Methoxo(methyl)bis(methylcyclopentadienyl)hafnium adsorbed on a full inhibitor layer of trimethoxy(propyl)silane (bound by Si(nPr)(OMe)3 + H* → SiC5H13O2* + CH4O; 2.5 per nm²) on amorphous HfO2 surface bearing 6.7 OH groups per nm² (1.19 nm² surface unit cell, gas-phase pressure of 10 Pa) was studied in transition-state theory on rev-vdW-DF2//r2SCAN+rVV10 (remark: not checked against measurements; one patch of a glass that a learned potential made; with estimated vibrations), where its log10 of the equilibrium fractional coverage by the intact molecule at 250 °C, ignoring reactions equals -8.8.
orthorhombic antipolar Hf0.5Zr0.5O2 (space group No. 61, Pbca) containing germanium on 18.8% of its cation sites (fully relaxed, single Hf13Zr13Ge6O64 SQS) was studied in DFT (PBEsol) (remark: not checked against measurements; the polar phase is strongly distorted), where its ΔE relative to the polar Pca2_1 phase equals 61.4 meV per formula unit.
Within RPBE//rev-vdW-DF2, the reaction 2 NH2* → NH3* + NH* on N-terminated ε-TaN(10-11) (remark: not checked against measurements) is found to have a ΔE of reaction with adsorbates at infinite separation of 0.49 eV.
Within r2SCAN+rVV10, the reaction O-H* + O-MoF5* → (O)2MoF4* + HF (later ligand exchange; following O-H* + MoF6 → O-MoF5* + HF; the grafted Mo is bonded to one O and one OH of the surface) on amorphous InGaZnO4 with 6.9 OH groups per square nanometer (surface supercell of 1.16 nm²) (remark: one patch of a glass that a learned potential made) is found to have a zero-point energy difference between transition state and initial state of -0.13 eV and a zero-point vibrational contribution to the energy of reaction to the separated products of -0.12 eV.
AsH3 on clean anatase TiO2(101) (adsorbed as the whole molecule, 0.86 per square nanometre) was studied in RPBE-D3//r2SCAN+rVV10 (remark: not checked against measurements), where its adsorption energy E_ads (negative = exothermic) equals -0.51 eV.
Within PBEsol ΔSCF on r2SCAN+rVV10 geometries, a C atom (in C5H13O2Si; bonded to 3 H and O; 2.1 Å above the adsorbate-free surface's top heavy atom) of the adsorbed product of the step N-H* + Si(nPr)(OMe)3 → N-Si(nPr)(OMe)2* + MeOH on NH2/NH-terminated β-Si3N4(0001) with 6.0 NH2 nm⁻² and 6.0 NH nm⁻² (areal coverage of 0.67 per square nanometer) (remark: its lab check passed, but had no case like this; the product may have lower forms) is found to have an EB(C 1s) (adsorbate-free surface E_vac = 0, calibrated to one experimental line) of 290.52 eV.
A Cl atom (bonded to Al and 2 Ru of the surface) of reacted AlMeCl2 (split into CH3AlCl (on Ru) and Cl (on Al and Ru)) on clean RuAl(110) (areal coverage of 1.00 per square nanometer) was studied in RPBE ΔSCF on r2SCAN+rVV10 geometries (remark: not checked against measurements; other products may be lower), where its core-level Cl 2p3/2 binding-energy shift (relative to Cl bonded to Al in gaseous AlMeCl2, after adding the adsorbate-free surface's work function) equals -2.33 eV.
Within optB88-vdW//rev-vdW-DF2, the reaction CH2C(O)CH2O* → CH2C(CH2)O* + O* on Cu(111) (remark: the same calculation in rev-vdW-DF2 missed its lab check) is found to have a forward barrier Ea,fwd, referenced to the adsorbed reactant of 1.01 eV.
Within ωB97M-V//ωB97X-D3(BJ), the gas-phase dissociative ionization e⁻ + [AlMe2(OiPr)]2 → AlMe2(OiPr)⁺ + AlMe2(OiPr) + 2 e⁻ (remark: not checked against measurements) is found to have a thermodynamic threshold energy at 0 K of 11.56 eV.
Within hybrid DFT (HSE06), B incorporated on the Si sublattice paired with a vacancy on the C sublattice in 4H-silicon carbide in P63mc (most stable configuration of each charge state) (remark: not checked against measurements) is found to have a trace of the relaxation volume tensor for q = -1, EF at the VBM of -6.7 Å³, a defect relaxation volume in charge state -1 at EF = E_CBM of -7.0 Å³, a strain derivative of the defect formation energy, dE_f/dε, for biaxial tension in the (001) plane, q = -1, EF at the VBM of 320 meV/%, a strain derivative of the defect formation energy for uniaxial stress along [100] (tensile strain positive), charge state -1, EF at the VBM, minimum over defect orientations of 39 meV/% and a max. dE_f/dε over orientations (uniaxial stress ∥ [100], tensile ε > 0, q = -1, EF = E_VBM) of 251 meV/%.
Within HSE06 on r2SCAN geometries, an O atom (bonded to 1 In and 4 Zn; 2.73 Å from the defect) at interstitial H (charge -1; as H on metal; nearest metals Zn at 1.7 Å, Zn at 1.7 Å, Zn at 2.9 Å, In at 2.9 Å and Zn at 3.1 Å) in amorphous indium zinc oxide with an atomic In:Zn ratio of 1:3 (remark: such values missed their lab check; a learned potential made the glass; usually not the lowest form at this charge) is found to have a ¹⁷O QCC (C_Q) of 1.39 MHz.
Within RPBE//rev-vdW-DF2, the reaction cyclo[CH2CH2CHCHCH]* → CpH* + H* on N/Ti-terminated TiN(100) (remark: not checked against measurements) is found to have a ΔE of reaction with adsorbates at infinite separation of 0.78 eV.
Within rev-vdW-DF2//r2SCAN+rVV10, the reaction O-SiMe3* + MgCp2 → O-Mg(C5H5)* + Si(C5H5)Me3 (inhibitor's displacement; following O-H* + SiMe3(NMe2) → O-SiMe3* + HNMe2; the grafted Si is bonded to one O of the surface) on α-cristobalite SiO2(101) surface with a single-silanol density of 4.9 nm⁻² (surface supercell of 1.63 nm²) (remark: not checked against measurements) is found to have an E_ads of the unreacted molecule (negative = bound) of -0.74 eV, a reaction energy from separated reactants to separated products of 0.42 eV, a best-site reaction energy including product desorption, from separated reactants to separated products (best of the sites found) of 0.34 eV, an energy change from separated reactants to products still adsorbed on the surface of -0.28 eV and a desorption energy of the gas-phase product of 0.70 eV.
the gas-phase ligand exchange BCl3 + AlH(CH3)2 → BHCl2 + Al(CH3)2Cl was studied in ωB97X-D3(BJ), where its d(B–H) of the new bond in the first product equals 1.19 Å, its B–H Mayer bond order in the first product (new bond) equals 0.98, its q_B (Hirshfeld, product 1) equals 0.16 e, its distance between the newly bonded Al and Cl atoms in the second product equals 2.11 Å, its BO_Mayer(Al–Cl) of the new bond in product 2 equals 1.14 and its q(Al) (Hirshfeld, second product) equals 0.58 e.
Si in an interstitial position in zinc-blende boron arsenide was studied in DD-RSH-CAM, where its nearest-neighbour distance dNN of Si (neighbour: B), charge +2 equals 2.07 Å, its nearest-neighbour distance dNN of Si (neighbour: B), charge 0 equals 1.90 Å and its nearest-neighbour distance dNN of Si (neighbour: B), charge -1 equals 1.95 Å.
Within ωB97M-V/SMD//B3LYP-D4, H3PO4 attack on a Si(GeH3)(OH)2-GeH3 cluster representing SiGe with Si–Ge bond rupture in aqueous medium (plus 3 explicit H2O, etchant conc. 1 M, proceeding associatively) (remark: this method missed its lab check; ωB97M-V's barriers for Ge and SiGe are far above those from measured etch rates) is found to have a gas-phase electronic term ΔE‡_gas of the Gibbs energy of activation at 25 °C of -57.5 kJ/mol, a continuum solvation contribution to the Gibbs energy of activation at 25 °C of 66.6 kJ/mol, a zero-point energy contribution to the Gibbs free energy of activation at 25 °C of 8.6 kJ/mol, a thermal enthalpy part of the Gibbs energy barrier at 25 °C of -5.1 kJ/mol and an entropy correction (-TΔS) to the Gibbs activation energy at 25 °C of 67.1 kJ/mol.
Within RPBE//rev-vdW-DF2, the reaction Al(CH3)Cl2* → AlCl2* + CH3* on Mo(111) (remark: this method puts whole depositions too far uphill) is found to have a ΔE of reaction with adsorbates at infinite separation of 0.14 eV.
The band of the umbrella of CH3 bonded to Si (3 modes per cell) at the reacting site after the step O-H* + SiMe3(NMe2) → O-SiMe3* + HNMe2 on hydroxylated bixbyite In2O3(111) surface with 3.4 bridging OH/nm² (simulation cell of 1.8 nm²) was studied in DFT (PBEsol) (remark: not checked against measurements; the product may have lower forms), where its per-cell infrared absorption intensity for light polarized normal to the surface equals 19 km/mol.
a freestanding (010)-oriented ZrO2 thin film 6 cation layers thick, cut from the ferroelectric orthorhombic Pca2_1 phase (polar along c, each face carrying 1 H2O per 27 Å² surface cell) was studied in one-shot HSE06 on r2SCAN+rVV10 orbitals and geometries (remark: not checked against measurements), where its energy with respect to the bulk monoclinic (P21/c) phase and isolated H2O at 0 K equals 272.8 meV per cation and its polymorph energy of the bulk from which the slab was cut, measured from the monoclinic (P21/c) bulk equals 62.4 meV per cation.
Within r2SCAN+rVV10, the reaction Si-CH3 + HBr → Si-Br + CH4 of one molecule with one Si-CH3 bond in OSG (SiCOH) with two methyl groups per three Si atoms (modeled as Si27C18O45H54) (a single typical 1.85 Å bond between the attacked Si (bound to 3 O, 1 C) and the leaving C (bound to 3 H, 1 Si, angles to the bond 108°, 112°, 113°)) (remark: barely checked against measurements; the glass is a bond-switching model; probably about 0.2 eV too low, to judge by coupled cluster on molecules; a higher saddle may lie on the way) is found to have a TS energy (relative to the isolated molecule and bare glass) of 1.39 eV and a barrier to reaction from the molecule's energetically most favourable state beside the bond of 1.74 eV.
the P21/c monoclinic phase of ZrO2 with Be dopants at 3.12% of cation sites and charge-neutralizing O vacancies at 1.56% of sites (film constrained in plane to the (111) net of the polar phase, biaxially strained by +2%, own lowest-energy orientation, alloy modeled by one Zr31BeO63 SQS) was studied in HSE06 on r2SCAN+rVV10 geometries (remark: not checked against measurements), where its computed energy band gap (counting any defect levels) equals 5.1 eV.
the gas-phase reaction TiCp2Et2 → TiCp2Et + Et was studied in ωB97M-V//PBE0-D3(BJ) (remark: unsure, as CCSD(T) disagrees), where its bond dissociation energy at 298 K (as an enthalpy) equals 148.5 kJ/mol, its Gibbs free energy of reaction at 298 K and 1 bar equals 83 kJ/mol, its Gibbs free energy of reaction at 500 K and 1 bar equals 39 kJ/mol and its Gibbs free energy of reaction at 700 K and 1 bar equals -3 kJ/mol.
Mg incorporated on the Hf sublattice paired with N incorporated on the O sublattice in ordered Hf0.5Zr0.5O2 in Pc (polar orthorhombic phase, Hf and Zr in alternate (001) planes, charge -1, on the O site with 2 Hf at 2.04 to 2.14 Å and 1 Zr at 2.17 Å, atom: O with 1 N at 1.52 Å, 1 Mg at 1.97 Å and 1 Zr at 2.12 Å, 1.5 Å from the defect) was studied in PBEsol ΔSCF on r2SCAN geometries (remark: such values missed their lab check), where its O 1s XPS chemical shift vs. the equivalent site in the defect-free crystal equals 1.12 eV and its O 1s XPS chemical shift vs. the mean of all oxygen sites in the defect-free crystal equals 0.89 eV.
an adlayer of SiCl on Si-terminated tetragonal MoSi2(112) (1.24 nm² cell) was studied in RPBE//rev-vdW-DF2 (remark: not checked against measurements), where its integral formation energy per adsorbate at 0.8 nm⁻² coverage, vs. SiH4(g), HCl(g) and H2(g) equals -0.62 eV and its integral formation energy per adsorbate at 9.7 nm⁻² coverage, vs. SiH4(g), HCl(g) and H2(g) equals -0.38 eV.